Computed values

We ran PET-OMat-S (machine-learned potential) on Fe2Co6PdPtNi6 (I-42m) and found that its isotropic aggregate V_S is 2.901 km/s and its Debye temperature from elastic constants is 426.4 K. We ran PET-OMat-S (machine-learned potential) on Nb2WV3C3 (R3) and found that its isotropic aggregate V_S is 3.411 km/s and its Debye temperature from elastic constants is 491.8 K.